Simulation summary

With GGA-PBE, we obtain for FeCoNi2 intermetallic in Pmm2 (+0.5% [001] uniaxial strain) a longest distance from Ni to its first shell of neighbours of 2.605 Å and a mean transverse strain of -0.147 %.